Crystal	Space group	Case	Functional	Remark	Work function [eV]
CaIrInGa2Al(001) surface	Pmma	thickness t = 7.1 Å	HSE	-	3.23
TiAu2Zn2(001) surface	Cmcm	thickness t = 6.5 Å	HSE	-	4.37
UFeSi	Pnma	(010) surface, 5.8 Å film	GGA-PBEsol	-	4.04
TiMo2(11-20) surface	P-3m1	thickness t = 8.8 Å	HSE03	-	4.44
Fr3Bi(110) surface	Fm-3m	thickness t = 9.9 Å	HSE	doubtful: this k-mesh is coarse for a metal	2.48
Pd5Zn(10-10) surface	P-62m	thickness t = 4.1 Å	r²SCAN+D3(BJ)	-	4.49
Mg8La	I4/mmm	(110) surface, 13.6 Å film	r²SCAN+SOC	-	3.43
YZr4Ru5(110) surface	P4/mmm	thickness t = 4.6 Å	BEEF-vdW	-	4.08
Ru4IrNiAl4(110) surface	P4mm	thickness t = 4.1 Å	DFT-LDA	-	5.06
Co2AlSi(110) surface	Fm-3m	thickness t = 7.9 Å	HSE	doubtful	4.57
YCo4Sn2Ge4(001) surface	I-42m	thickness t = 12.5 Å	DFT-LDA	-	4.85
YNiGa(010) surface	Pnma	thickness t = 6.4 Å	r²SCAN	-	3.87
hafnium dodecaboride(001) surface	Fm-3m	thickness t = 3.7 Å	GGA-PBEsol	-	5.98
Hf6AlAs2(10-10) surface	P-62m	thickness t = 6.3 Å	HSE	-	3.78
Y3CuAl3Ge2(10-10) surface	P-62m	thickness t = 6.0 Å	GGA-PBEsol	-	3.20
BaNiGa3(100) surface	I4mm	thickness t = 4.4 Å	GGA-PBEsol	-	3.15
CdSn5Se6(010) surface	C2/m	thickness t = 18.8 Å	GGA-PBEsol	-	4.38
ScAl2(11-20) surface	P6/mmm	thickness t = 13.4 Å	mBEEF	-	4.48
Ag5Al2(110) surface	I4/mmm	thickness t = 4.3 Å	HSE	-	4.33
ScAg8Zn2	-	(110)-oriented slab, around 8 Å in thickness, indices relative to the ordered structure's axes, outermost Ag exchanged for Cd	HSE	-	4.08
Ca3NiIn3Ge2(10-10) surface	P-62m	thickness t = 12.6 Å	SG4	-	3.11
AlSn4	Ccce	(001) surface, 6.6 Å film	DFT-LDA	-	4.35
Ba5ZnIn2(010) surface	Pbam	thickness t = 14.1 Å	GGA-PBEsol	-	2.14
Y3Co2Ni(110) surface	P4/mmm	thickness t = 4.7 Å	r²SCAN	-	2.74
HfZr2TiTe8	P2/m	nanosheet, 2 monolayers	rVV10	-	5.01
TiCoNi2Al2	Cmmm	(010) surface, 6.2 Å film	vdW-DF2	-	4.79
TiRh8	I4/mmm	(110) surface, 17.1 Å film	r²SCAN+SOC	-	4.83
Cu2ZrS3	-	neutral Cu-on-S antisite (next to 3 Cu and 1 Zr) in a sheet, 36-atom cell	GGA-PBEsol	doubtful	4.43
Sr3Co2O4Cl2	-	(101)-oriented slab, thickness ≈ 8 Å	r²SCAN	doubtful	3.68
titanium monotelluride(010) surface	Pnma	thickness t = 11.0 Å	r²SCAN+rVV10	-	4.09
NiAgCu2In2(11-20) surface	P3m1	thickness t = 8.8 Å	GGA-PBEsol	-	4.48
MgScGa(10-10) surface	P-62m	thickness t = 18.1 Å	r²SCAN+D3(BJ)-ATM	-	3.54